Relaxed structures from a DFT study of the etch step (*Ge)GeH2(OH) + H2O(g) → *GeH + GeH2(OH)2(g) (H2O breaking the last Ge-Ge back bond) on Ge(111), with one H on each top Ge atom

They can include metastable forms, forms that only their symmetry keeps from distorting, and reference structures, such as a clean host or a free molecule. Many lattices were held, and may come from another functional. Learned potentials proposed many of the starting structures, and made any amorphous part.

A slab (55 Ge, 20 H and 1 O atoms), relaxed in r2SCAN+rVV10 with the first 27 atoms held:
76
Lattice="11.9997 0 0 -5.9999 10.3921 0 0 0 25" pbc="T T F"
H 0 0 6
H 4 0 6
H 8 0 6
H -2 3.464 6
H 2 3.464 6
H 6 3.464 6
H -4 6.928 6
H 0 6.928 6
H 4 6.928 6
Ge 0 0 7.541
Ge 4 0 7.541
Ge 8 0 7.541
Ge -2 3.464 7.541
Ge 2 3.464 7.541
Ge 6 3.464 7.541
Ge -4 6.928 7.541
Ge 0 6.928 7.541
Ge 4 6.928 7.541
Ge 0 2.309 8.358
Ge 4 2.309 8.358
Ge 8 2.309 8.358
Ge -2 5.773 8.358
Ge 2 5.773 8.358
Ge 6 5.773 8.358
Ge -4 9.237 8.358
Ge 0 9.237 8.358
Ge 4 9.237 8.358
Ge -0.005 2.31 10.797
Ge 3.997 2.31 10.792
Ge 7.998 2.31 10.797
Ge -2.004 5.775 10.797
Ge 1.996 5.776 10.797
Ge 5.997 5.776 10.797
Ge -4.003 9.24 10.795
Ge -0.003 9.24 10.795
Ge 3.996 9.24 10.798
Ge 1.999 1.157 11.611
Ge 5.998 1.156 11.611
Ge 9.997 1.154 11.626
Ge -0.003 4.619 11.615
Ge 3.998 4.618 11.61
Ge 7.997 4.619 11.615
Ge -2.002 8.084 11.614
Ge 1.997 8.085 11.618
Ge 5.999 8.085 11.616
Ge 1.998 1.154 14.051
Ge 6.006 1.152 14.052
Ge 10.002 1.15 14.073
Ge 0.002 4.62 14.059
Ge 4.003 4.613 14.053
Ge 8.003 4.62 14.059
Ge -1.997 8.087 14.057
Ge 2.002 8.09 14.064
Ge 6.005 8.091 14.06
Ge 4.002 0.005 14.838
Ge -1.996 3.464 14.844
Ge 2.003 3.461 14.84
Ge 6.005 3.46 14.84
Ge -3.995 6.929 14.841
Ge 0.003 6.929 14.843
Ge 4.005 6.923 14.837
Ge 0.007 0.003 14.86
Ge 8 0.004 14.863
H 0.045 0.014 16.404
H 4.006 0.005 16.389
H 7.972 0.013 16.408
H -1.992 3.471 16.395
H 2.013 3.459 16.392
H 6.003 3.458 16.392
H -3.985 6.927 16.392
H 0.002 6.926 16.394
Ge 4.03 6.979 17.252
O 4.037 8.752 17.571
H 2.785 6.364 17.913
H 5.285 6.358 17.89
H 4.013 8.954 18.512

A slab (55 Ge, 20 H and 1 O atoms), relaxed in r2SCAN+rVV10 with the first 27 atoms held:
76
Lattice="11.9997 0 0 -5.9999 10.3921 0 0 0 25" pbc="T T F"
H 0 0 6
H 4 0 6
H 8 0 6
H -2 3.464 6
H 2 3.464 6
H 6 3.464 6
H -4 6.928 6
H 0 6.928 6
H 4 6.928 6
Ge 0 0 7.541
Ge 4 0 7.541
Ge 8 0 7.541
Ge -2 3.464 7.541
Ge 2 3.464 7.541
Ge 6 3.464 7.541
Ge -4 6.928 7.541
Ge 0 6.928 7.541
Ge 4 6.928 7.541
Ge 0 2.309 8.358
Ge 4 2.309 8.358
Ge 8 2.309 8.358
Ge -2 5.773 8.358
Ge 2 5.773 8.358
Ge 6 5.773 8.358
Ge -4 9.237 8.358
Ge 0 9.237 8.358
Ge 4 9.237 8.358
Ge -0.002 2.31 10.796
Ge 3.997 2.307 10.794
Ge 7.999 2.309 10.796
Ge -2.003 5.774 10.796
Ge 1.998 5.773 10.795
Ge 5.999 5.776 10.798
Ge -4.005 9.235 10.798
Ge -0.004 9.238 10.794
Ge 4.003 9.236 10.798
Ge 1.999 1.153 11.614
Ge 6 1.154 11.614
Ge 10 1.153 11.614
Ge -0.001 4.619 11.613
Ge 4 4.615 11.608
Ge 7.999 4.617 11.614
Ge -2.001 8.083 11.615
Ge 1.999 8.084 11.607
Ge 6 8.081 11.635
Ge 1.999 8.083 14.047
Ge 2 1.149 14.057
Ge 6.002 1.154 14.058
Ge 10.009 1.151 14.058
Ge 0 4.616 14.057
Ge 4.001 4.612 14.05
Ge 8.002 4.621 14.057
Ge -2.001 8.079 14.058
Ge 6.008 8.082 14.087
Ge 2.002 3.459 14.838
Ge 6.004 3.464 14.844
Ge 10.001 3.46 14.84
Ge 0.004 6.926 14.84
Ge 3.993 6.921 14.84
Ge -1.997 10.389 14.841
Ge 2.006 10.391 14.839
Ge 0.004 0.001 14.862
Ge -3.99 6.922 14.862
H 0.008 0.024 16.408
H -1.995 3.461 16.391
H 2.008 3.464 16.39
H 6.007 3.464 16.395
H -3.955 6.906 16.407
H 0.018 6.924 16.392
H -1.992 10.388 16.392
H 2.01 10.386 16.39
Ge 4.018 6.925 17.262
O 5.579 7.745 17.632
H 4.036 5.526 17.901
H 2.875 7.743 17.889
H 5.802 7.695 18.567

A slab (55 Ge, 20 H and 1 O atoms), relaxed in r2SCAN+rVV10 with the first 27 atoms held:
76
Lattice="11.9997 0 0 -5.9999 10.3921 0 0 0 25" pbc="T T F"
H 0 0 6
H 4 0 6
H 8 0 6
H -2 3.464 6
H 2 3.464 6
H 6 3.464 6
H -4 6.928 6
H 0 6.928 6
H 4 6.928 6
Ge 0 0 7.541
Ge 4 0 7.541
Ge 8 0 7.541
Ge -2 3.464 7.541
Ge 2 3.464 7.541
Ge 6 3.464 7.541
Ge -4 6.928 7.541
Ge 0 6.928 7.541
Ge 4 6.928 7.541
Ge 0 2.309 8.358
Ge 4 2.309 8.358
Ge 8 2.309 8.358
Ge -2 5.773 8.358
Ge 2 5.773 8.358
Ge 6 5.773 8.358
Ge -4 9.237 8.358
Ge 0 9.237 8.358
Ge 4 9.237 8.358
Ge -0.01 2.307 10.796
Ge 3.989 2.304 10.797
Ge 7.988 2.305 10.796
Ge -2.014 5.77 10.796
Ge 1.987 5.769 10.796
Ge 5.987 5.771 10.796
Ge -4.011 9.234 10.795
Ge -0.013 9.232 10.798
Ge 3.987 9.233 10.797
Ge 1.99 1.149 11.615
Ge 5.99 1.149 11.618
Ge 9.99 1.15 11.612
Ge -0.013 4.615 11.614
Ge 3.989 4.614 11.613
Ge 7.987 4.614 11.614
Ge -2.012 8.078 11.617
Ge 1.989 8.077 11.618
Ge 5.989 8.08 11.613
Ge 1.993 1.154 14.059
Ge 5.988 1.155 14.064
Ge 9.996 1.156 14.055
Ge -0.01 4.624 14.056
Ge 3.988 4.62 14.057
Ge 7.99 4.618 14.056
Ge -2.005 8.08 14.06
Ge 1.995 8.069 14.065
Ge 5.989 8.079 14.056
Ge 1.989 3.464 14.842
Ge 5.991 3.466 14.843
Ge 9.993 3.464 14.839
Ge 7.992 6.927 14.841
Ge -2.009 10.388 14.847
Ge 1.997 10.388 14.83
Ge 5.993 10.389 14.845
Ge -0.009 6.927 14.858
Ge 4 6.923 14.874
H 8.01 0.02 16.389
H 11.992 0 16.396
H 1.992 3.462 16.392
H 5.997 3.47 16.394
H 9.996 3.459 16.389
H -0.007 6.921 16.404
H 7.994 6.921 16.392
H -2.003 10.388 16.397
Ge 3.947 6.988 17.315
H 2.425 8.737 17.507
O 2.458 7.833 17.843
H 3.803 5.604 17.946
H 5.179 7.715 17.879

A slab (55 Ge, 22 H and 2 O atoms), relaxed in r2SCAN+rVV10 with the first 27 atoms held:
79
Lattice="11.9997 0 0 -5.9999 10.3921 0 0 0 27.5" pbc="T T F"
H 0 0 6
H 4 0 6
H 8 0 6
H -2 3.464 6
H 2 3.464 6
H 6 3.464 6
H -4 6.928 6
H 0 6.928 6
H 4 6.928 6
Ge 0 0 7.541
Ge 4 0 7.541
Ge 8 0 7.541
Ge -2 3.464 7.541
Ge 2 3.464 7.541
Ge 6 3.464 7.541
Ge -4 6.928 7.541
Ge 0 6.928 7.541
Ge 4 6.928 7.541
Ge 0 2.309 8.358
Ge 4 2.309 8.358
Ge 8 2.309 8.358
Ge -2 5.773 8.358
Ge 2 5.773 8.358
Ge 6 5.773 8.358
Ge -4 9.237 8.358
Ge 0 9.237 8.358
Ge 4 9.237 8.358
Ge -0.001 2.316 10.794
Ge 4.005 2.314 10.793
Ge 7.998 2.309 10.79
Ge -1.996 5.771 10.793
Ge 2 5.777 10.8
Ge 5.996 5.778 10.8
Ge -4.009 9.231 10.791
Ge 0.008 9.236 10.793
Ge 3.998 9.23 10.803
Ge 2.004 1.151 11.585
Ge 6.002 1.153 11.611
Ge 10 1.154 11.602
Ge 0.004 4.622 11.629
Ge 4 4.62 11.624
Ge 8 4.618 11.602
Ge -1.999 8.085 11.587
Ge 2.001 8.079 11.64
Ge 5.999 8.081 11.647
Ge 2.018 1.15 14.016
Ge 9.99 1.159 14.041
Ge 8.002 4.607 14.042
Ge -1.973 8.078 14.017
Ge 6.006 1.151 14.055
Ge 0.004 4.628 14.079
Ge 4.008 4.641 14.071
Ge 2.015 8.066 14.091
Ge 5.999 8.078 14.109
Ge 0.009 0.027 14.809
Ge 2.012 3.447 14.818
Ge -1.997 3.462 14.841
Ge 6.002 3.462 14.841
Ge -3.963 6.919 14.807
Ge -1.996 10.379 14.82
Ge 0 6.934 14.871
Ge 4.012 6.929 14.938
Ge 2.005 10.386 14.851
H 8.016 0.026 16.4
H 0.024 0.134 16.365
H 2.022 3.337 16.372
H 6.027 3.46 16.391
H 9.981 3.453 16.391
H -3.865 6.871 16.362
H -0.096 6.974 16.408
H -2.016 10.37 16.371
H 2.158 4.982 17.335
Ge 3.701 6.749 17.349
O 2.084 5.939 17.435
H 6.916 7.722 17.473
H 6.15 9.042 17.473
O 6.099 8.13 17.786
H 3.423 8.072 18.042
H 4.7 5.83 18.052

A slab (55 Ge, 22 H and 2 O atoms), relaxed in r2SCAN+rVV10 with the first 27 atoms held:
79
Lattice="11.9997 0 0 -5.9999 10.3921 0 0 0 27.5" pbc="T T F"
H 0 0 6
H 4 0 6
H 8 0 6
H -2 3.464 6
H 2 3.464 6
H 6 3.464 6
H -4 6.928 6
H 0 6.928 6
H 4 6.928 6
Ge 0 0 7.541
Ge 4 0 7.541
Ge 8 0 7.541
Ge -2 3.464 7.541
Ge 2 3.464 7.541
Ge 6 3.464 7.541
Ge -4 6.928 7.541
Ge 0 6.928 7.541
Ge 4 6.928 7.541
Ge 0 2.309 8.358
Ge 4 2.309 8.358
Ge 8 2.309 8.358
Ge -2 5.773 8.358
Ge 2 5.773 8.358
Ge 6 5.773 8.358
Ge -4 9.237 8.358
Ge 0 9.237 8.358
Ge 4 9.237 8.358
Ge 0.001 2.309 10.795
Ge 3.999 2.311 10.796
Ge 8 2.308 10.794
Ge -1.999 5.775 10.794
Ge 2.003 5.771 10.797
Ge 5.997 5.772 10.796
Ge -3.996 9.237 10.795
Ge -0.001 9.236 10.792
Ge 4.001 9.237 10.794
Ge 2.002 1.153 11.615
Ge 6 1.152 11.606
Ge 10.002 1.153 11.611
Ge 0.001 4.618 11.61
Ge 4.001 4.616 11.63
Ge 8.002 4.619 11.603
Ge -1.997 8.081 11.623
Ge 1.999 8.082 11.607
Ge 6.004 8.082 11.608
Ge 6.002 1.14 14.048
Ge 8.008 4.621 14.043
Ge 1.996 8.083 14.046
Ge 2.003 1.155 14.059
Ge 10.003 1.153 14.055
Ge 0.002 4.617 14.052
Ge 3.999 4.617 14.081
Ge -1.996 8.078 14.07
Ge 6.012 8.087 14.05
Ge 0.004 0.001 14.849
Ge -1.998 3.463 14.84
Ge 6.017 3.452 14.819
Ge 0.009 6.92 14.85
Ge 4.006 6.941 14.817
Ge 2.006 10.388 14.843
Ge 1.994 3.462 14.857
Ge 8.001 6.922 14.85
Ge -1.998 10.389 14.851
H 4.011 0.002 16.4
H 6.061 3.425 16.374
H 1.968 3.456 16.406
H 9.994 3.47 16.39
H 0.035 6.912 16.4
H 7.996 6.907 16.399
H 4.023 6.988 16.36
H 2.005 10.384 16.392
H 6.004 10.381 16.398
H 6.102 5.187 17.448
H 2.93 6.459 17.89
H 4.041 3.596 17.99
O 5.719 5.689 18.176
O 2.914 5.974 18.722
Ge 4.285 4.855 18.833
H 4.461 4.618 20.323

A slab (55 Ge, 22 H and 2 O atoms), relaxed in r2SCAN+rVV10 with the first 27 atoms held:
79
Lattice="11.9997 0 0 -5.9999 10.3921 0 0 0 27.5" pbc="T T F"
H 0 0 6
H 4 0 6
H 8 0 6
H -2 3.464 6
H 2 3.464 6
H 6 3.464 6
H -4 6.928 6
H 0 6.928 6
H 4 6.928 6
Ge 0 0 7.541
Ge 4 0 7.541
Ge 8 0 7.541
Ge -2 3.464 7.541
Ge 2 3.464 7.541
Ge 6 3.464 7.541
Ge -4 6.928 7.541
Ge 0 6.928 7.541
Ge 4 6.928 7.541
Ge 0 2.309 8.358
Ge 4 2.309 8.358
Ge 8 2.309 8.358
Ge -2 5.773 8.358
Ge 2 5.773 8.358
Ge 6 5.773 8.358
Ge -4 9.237 8.358
Ge 0 9.237 8.358
Ge 4 9.237 8.358
Ge 0.002 2.309 10.796
Ge 3.999 2.304 10.794
Ge 7.999 2.306 10.791
Ge -1.998 5.774 10.794
Ge 1.999 5.773 10.793
Ge 6 5.778 10.796
Ge -4.001 9.237 10.798
Ge -0.001 9.24 10.793
Ge 4.007 9.234 10.797
Ge 2.001 1.153 11.62
Ge 6.001 1.155 11.617
Ge 10 1.153 11.607
Ge 0.002 4.617 11.614
Ge 4.001 4.615 11.602
Ge 8 4.615 11.597
Ge -1.997 8.084 11.612
Ge 2.002 8.083 11.603
Ge 6.005 8.081 11.637
Ge 10.007 1.147 14.046
Ge 3.995 4.614 14.043
Ge 8.009 4.62 14.033
Ge 1.996 8.081 14.044
Ge 1.996 1.144 14.064
Ge 5.996 1.146 14.064
Ge 0.002 4.614 14.057
Ge -1.998 8.083 14.054
Ge 6.013 8.081 14.089
Ge 2.002 3.454 14.843
Ge 6.008 3.468 14.82
Ge 9.999 3.456 14.83
Ge 0.002 6.924 14.838
Ge 3.998 6.924 14.838
Ge 2.008 10.39 14.838
Ge 11.995 0.001 14.866
Ge -3.98 6.912 14.85
Ge -2.003 10.387 14.858
H 11.981 0.026 16.409
H 2.011 3.457 16.394
H 6.01 3.491 16.38
H 9.992 3.458 16.381
H -3.923 6.856 16.391
H 0.016 6.93 16.39
H -1.993 10.383 16.406
H 2.013 10.382 16.389
Ge 3.965 6.871 17.264
H 5.849 5.479 17.481
H 2.909 5.904 17.82
O 5.582 6.32 17.872
H 3.841 8.243 17.923
H 6.717 7.774 18.045
O -4.843 8.644 18.035
H -4.61 8.812 18.952

A slab (55 Ge, 22 H and 2 O atoms), relaxed in r2SCAN+rVV10 with the first 27 atoms held:
79
Lattice="11.9997 0 0 -5.9999 10.3921 0 0 0 27.5" pbc="T T F"
H 0 0 6
H 4 0 6
H 8 0 6
H -2 3.464 6
H 2 3.464 6
H 6 3.464 6
H -4 6.928 6
H 0 6.928 6
H 4 6.928 6
Ge 0 0 7.541
Ge 4 0 7.541
Ge 8 0 7.541
Ge -2 3.464 7.541
Ge 2 3.464 7.541
Ge 6 3.464 7.541
Ge -4 6.928 7.541
Ge 0 6.928 7.541
Ge 4 6.928 7.541
Ge 0 2.309 8.358
Ge 4 2.309 8.358
Ge 8 2.309 8.358
Ge -2 5.773 8.358
Ge 2 5.773 8.358
Ge 6 5.773 8.358
Ge -4 9.237 8.358
Ge 0 9.237 8.358
Ge 4 9.237 8.358
Ge 0.006 2.307 10.795
Ge 3.993 2.307 10.797
Ge 7.999 2.308 10.781
Ge -1.998 5.779 10.795
Ge 1.999 5.773 10.792
Ge 6 5.782 10.797
Ge -3.997 9.238 10.805
Ge -0.004 9.236 10.794
Ge 4.009 9.232 10.796
Ge 2.001 1.151 11.642
Ge 6.002 1.156 11.599
Ge 9.999 1.155 11.59
Ge 0.002 4.617 11.609
Ge 4.001 4.619 11.605
Ge 8.001 4.614 11.587
Ge -1.998 8.084 11.639
Ge 2.002 8.083 11.602
Ge 6.009 8.085 11.646
Ge 5.998 1.15 14.036
Ge 9.999 1.154 14.022
Ge 3.999 4.615 14.049
Ge 8.005 4.613 14.016
Ge 2.001 8.085 14.043
Ge 1.999 1.146 14.096
Ge 0.001 4.615 14.052
Ge -1.994 8.086 14.093
Ge 6.011 8.082 14.104
Ge 8.005 0.005 14.823
Ge 6.011 3.462 14.815
Ge 9.997 3.456 14.818
Ge 0.014 6.921 14.846
Ge 3.996 6.923 14.846
Ge 4.014 0.006 14.869
Ge 11.978 0.011 14.861
Ge 2 3.465 14.852
Ge -3.982 6.895 14.851
H 8.011 0.013 16.374
H 4.097 0.053 16.412
H 11.866 0.081 16.401
H 2.005 3.486 16.403
H 6.021 3.47 16.369
H 9.986 3.45 16.369
H 8.066 6.749 16.39
H 0.054 6.907 16.397
Ge 4.036 7.004 17.278
O -4.038 9.093 17.371
H -4.907 8.712 17.593
H 6.319 6.703 17.674
O 5.71 7.436 17.823
H 3.674 5.671 17.95
H 3.197 8.142 17.857
H -3.987 9.912 17.873

A slab (55 Ge, 22 H and 2 O atoms), relaxed in r2SCAN+rVV10 with the first 27 atoms held:
79
Lattice="11.9997 0 0 -5.9999 10.3921 0 0 0 27.5" pbc="T T F"
H 0 0 6
H 4 0 6
H 8 0 6
H -2 3.464 6
H 2 3.464 6
H 6 3.464 6
H -4 6.928 6
H 0 6.928 6
H 4 6.928 6
Ge 0 0 7.541
Ge 4 0 7.541
Ge 8 0 7.541
Ge -2 3.464 7.541
Ge 2 3.464 7.541
Ge 6 3.464 7.541
Ge -4 6.928 7.541
Ge 0 6.928 7.541
Ge 4 6.928 7.541
Ge 0 2.309 8.358
Ge 4 2.309 8.358
Ge 8 2.309 8.358
Ge -2 5.773 8.358
Ge 2 5.773 8.358
Ge 6 5.773 8.358
Ge -4 9.237 8.358
Ge 0 9.237 8.358
Ge 4 9.237 8.358
Ge -0.001 2.31 10.795
Ge 4 2.312 10.793
Ge 7.995 2.307 10.791
Ge -1.994 5.763 10.795
Ge 1.999 5.771 10.8
Ge 5.992 5.775 10.801
Ge -4.012 9.229 10.791
Ge 0.003 9.236 10.793
Ge 4 9.232 10.8
Ge 2.002 1.146 11.589
Ge 5.998 1.153 11.612
Ge 9.997 1.153 11.605
Ge 0.005 4.614 11.636
Ge 3.997 4.617 11.632
Ge 7.997 4.616 11.603
Ge -2.002 8.08 11.585
Ge 2.002 8.078 11.621
Ge 5.995 8.077 11.648
Ge 2.012 1.169 14.018
Ge 9.99 1.159 14.047
Ge 7.997 4.604 14.044
Ge -1.989 8.093 14.015
Ge 6.002 1.156 14.055
Ge 0.01 4.608 14.088
Ge 3.994 4.633 14.081
Ge 2.027 8.073 14.068
Ge 5.992 8.078 14.11
Ge 0.012 0.027 14.807
Ge 3.996 0 14.822
Ge 5.997 3.465 14.849
Ge 9.997 3.462 14.849
Ge -3.969 6.918 14.807
Ge -0.003 6.938 14.815
Ge 2.001 10.387 14.845
Ge 2.011 3.448 14.87
Ge 4.007 6.925 14.939
H 8.007 0.008 16.396
H 0.024 0.129 16.363
H 2.007 3.328 16.406
H 9.977 3.447 16.398
H 6.027 3.454 16.399
H -3.869 6.875 16.363
H -0.096 7.004 16.369
H -2.015 10.372 16.373
H 1.374 6.274 17.291
Ge 3.672 6.722 17.347
O 2.16 5.728 17.408
H 6.887 7.711 17.45
H 6.122 9.03 17.449
O 6.082 8.126 17.787
H 4.669 5.812 18.047
H 3.376 8.04 18.06

A slab (55 Ge, 22 H and 2 O atoms), relaxed in r2SCAN+rVV10 with the first 27 atoms held:
79
Lattice="11.9997 0 0 -5.9999 10.3921 0 0 0 27.5" pbc="T T F"
H 0 0 6
H 4 0 6
H 8 0 6
H -2 3.464 6
H 2 3.464 6
H 6 3.464 6
H -4 6.928 6
H 0 6.928 6
H 4 6.928 6
Ge 0 0 7.541
Ge 4 0 7.541
Ge 8 0 7.541
Ge -2 3.464 7.541
Ge 2 3.464 7.541
Ge 6 3.464 7.541
Ge -4 6.928 7.541
Ge 0 6.928 7.541
Ge 4 6.928 7.541
Ge 0 2.309 8.358
Ge 4 2.309 8.358
Ge 8 2.309 8.358
Ge -2 5.773 8.358
Ge 2 5.773 8.358
Ge 6 5.773 8.358
Ge -4 9.237 8.358
Ge 0 9.237 8.358
Ge 4 9.237 8.358
Ge 0.001 2.322 10.8
Ge 4.001 2.309 10.793
Ge 8.004 2.31 10.795
Ge -1.988 5.767 10.8
Ge 1.992 5.77 10.799
Ge 6.004 5.772 10.794
Ge -3.998 9.236 10.789
Ge 0 9.24 10.792
Ge 4.003 9.241 10.793
Ge 1.999 1.152 11.599
Ge 6.004 1.157 11.61
Ge 10.007 1.157 11.615
Ge 4.001 4.62 11.605
Ge 8.006 4.619 11.613
Ge -1.997 8.08 11.604
Ge 2.003 8.084 11.599
Ge 6.004 8.081 11.606
Ge 0.005 4.62 11.667
Ge 2.005 1.144 14.036
Ge 4.005 4.617 14.048
Ge -1.989 8.082 14.042
Ge 1.998 8.089 14.038
Ge 6.014 8.081 14.049
Ge 6.003 1.157 14.052
Ge 10.006 1.164 14.058
Ge 0.004 4.627 14.132
Ge 8.013 4.617 14.056
Ge 8.009 0.004 14.834
Ge 2.017 3.442 14.838
Ge 6.009 3.468 14.838
Ge -3.983 6.926 14.84
Ge 4.004 6.935 14.826
Ge -5.995 10.389 14.837
Ge -1.995 10.388 14.83
Ge 9.998 3.461 14.878
Ge 0.009 6.954 14.867
H 8.002 -0.001 16.385
H 2.074 3.348 16.384
H 9.953 3.431 16.422
H 5.996 3.47 16.391
H -3.972 6.928 16.39
H 0.009 7.04 16.408
H -5.981 10.378 16.388
H -1.996 10.386 16.381
Ge 3.988 6.899 17.254
H 3.085 4.751 17.458
O 0.118 4.805 17.775
O 2.831 5.616 17.806
H 0.994 5.225 17.853
H 5.363 6.57 17.854
H 3.408 8.154 17.903
H -0.162 4.66 18.683
